DFT results

| formula | space group | system | functional | remark | substitution energy [eV] |
|---|---|---|---|---|---|
| Au8Sn | I4/mmm | Al substituting for Sn, 1 in 8 | PBEsol | - | -0.72 |
| SnGe2Si9 | Cm | gallium dopant on a tin site, 1 in 4 | r²SCAN+rVV10 | - | -0.05 |
| RhSn2 | I4/mcm | niobium dopant on a rhodium site, 1 in 8 | WC | doubtful: it includes the strain energy of another functional's geometry | 1.16 |
| Ga2S3 | I41md | cobalt dopant on a gallium site, 1 in 16 | r²SCAN+rVV10 | doubtful | 2.11 |
| Sr2Cu3ZnSn4 | C222 | aluminum dopant on a tin site (site 1 of 3), 1 in 12 | r²SCAN+SOC | doubtful: it includes the strain energy of another functional's geometry | 0.09 |
| Zn2SbNi3O8 | R-3m | gold dopant on a zinc site, 1 in 4 | r²SCAN+rVV10 | not the ground state; doubtful: it includes the strain energy of another functional's geometry | 4.88 |
| PtPdTe3S | - | Ni substituting for Pt in a sheet, 1 in 4 | rVV10 | - | 0.49 |
| GeSe2 | I-42d | sulfur dopant on a selenium site, 1 in 32 | r2SCAN | - | -0.13 |
| RuNiGaAl | Pmmm | tin dopant on an aluminum site, 1 in 8 | MS0 | doubtful: it includes the strain energy of another functional's geometry | 2.11 |
| L12 Ni3Sn | Pm-3m | zirconium dopant on a tin site, 1 in 8 | AM05 | doubtful: it includes the strain energy of another functional's geometry | -0.84 |
| Ni2AlO4 | I41/amd | silicon dopant on an aluminum site, 1 in 4 | BLYP | doubtful: it includes the strain energy of another functional's geometry | 0.61 |
| La3Co2Ni4 | C2/m | barium dopant on a lanthanum site (site 2 of 2), 1 in 9 | r²SCAN+rVV10+SOC | - | 1.43 |
| SrRh2SiGe | Cmme | aluminum dopant on a silicon site, 1 in 6 | PET-OMat-S (machine-learned potential) | - | 0.26 |
| perovskite ZnGeO3 | Pnma | tin dopant on a zinc site, 1 in 8 | PBEsol | - | 2.37 |
| Pd3Te8 | R-3 | platinum dopant on a palladium site, 1 in 9 | PET-MAD-S 1.6 (machine-learned potential) | - | -0.12 |
| TiO | P-62m | Lu substituting for Ti (3-fold site), 1 in 18 | r2SCAN | - | 0.28 |
| MoPd9Ag2 | P4/mmm | indium dopant on a silver site, 1 in 4 | r²SCAN+SOC | - | -1.83 |
| CaSi2 | I41/amd | strontium dopant on a calcium site, 1 in 18 | r²SCAN+D3(BJ)-ATM | - | 0.06 |
| W2Ru3Ir3 | P-6m2 | molybdenum dopant on a tungsten site (site 1 of 2), 1 in 6 | r2SCAN | - | 0.05 |
| In3Ga3B2As8 | Pm | Zn substituting for In (site 1 of 3), 1 in 6 | r²SCAN+D3(BJ)-ATM | - | 0.13 |
| TiIrCo4 | F-43m | copper dopant on a cobalt site, 1 in 16 | HSE06 | doubtful: it includes the strain energy of another functional's geometry | -0.27 |
| InGaAl3N5 | Cm | zinc dopant on an aluminum site (site 2 of 3), 1 in 9 | r²SCAN+rVV10 | - | 4.50 |
| Sc2GeTe | R-3m | antimony dopant on a tellurium site, 1 in 7 | PET-OMAD-S (machine-learned potential) | - | 1.16 |
| WPt6In | P4/mmm | tin dopant on an indium site, 1 in 4 | PBEsol | - | 0.43 |